Simulation summary

TiSeTe [P6_3mc, #186] | rVV10 | formation energy from the elements: -0.86 eV per atom
SnCu5 [C2/m, #12] | PET-OMat-S (machine-learned potential) | formation energy from the elements: 0.03 eV per atom
GaPdPt2 [Fmmm, #69] | DFT (PBEsol) | formation energy from the elements: -0.48 eV per atom
Bi2Mn2Eu [P-3m1, #164] | PET-OMat-S (machine-learned potential) (remark: not the ground state) | formation energy from the elements: -0.01 eV per atom
Na2Sn2O5 [C2/m] | DFT (PBEsol) | formation energy from the elements: -1.53 eV per atom
Rb2TeBr3Cl3 [Cm, #8] | DFT (r2SCAN) | formation energy from the elements: -1.39 eV per atom
AlGaScN3 [Imm2, #44] | DFT (r2SCAN) | formation energy from the elements: -1.22 eV per atom
Sc2GeTe4 [C2/m, #12] | DFT-LDA (remark: doubtful: it includes the strain energy of another functional's geometry) | formation energy from the elements: -0.88 eV per atom
Co2ZrSi2 [I4/mmm, #139] | PET-OMat-S (machine-learned potential) | formation energy from the elements: -0.80 eV per atom
RhSi2 [Fm-3m] | vdW-DF2 | formation energy from the elements: -0.18 eV per atom
Mg4S2SeTe [Amm2, #38] | hybrid DFT (HSE06) | formation energy from the elements: -1.36 eV per atom
SnHgPb2Se4 [P2/m, #10] | rev-vdW-DF2 (remark: doubtful: it includes the strain energy of another functional's geometry) | formation energy from the elements: -0.40 eV per atom